First-principles data

1. low-density amorphous InGaZnO4 (5.24 g/cm³), O atom (neighbours Ga at 1.87 Å (which has 3 O), Ga at 2.01 Å (5 O), In at 2.02 Å (4 O); 3.29 Å from the defect) at an O vacancy (charge +1; the missing O was bonded to 1 Ga and 3 Zn; nearest metals Ga at 1.8 Å, Zn at 2.5 Å, Zn at 2.5 Å, Zn at 2.7 Å and Zn at 3.7 Å): DFT (r2SCAN) (remark: not checked against measurements; a learned potential made the glass; this form is never the stable one in HSE06) ¹⁷O isotropic hyperfine coupling constant -54.9 MHz, principal ¹⁷O hyperfine coupling constant of smallest magnitude -45.3 MHz, principal value of A(¹⁷O) with the second-largest magnitude -46.3 MHz, ¹⁷O hyperfine principal value (largest in magnitude) -73.1 MHz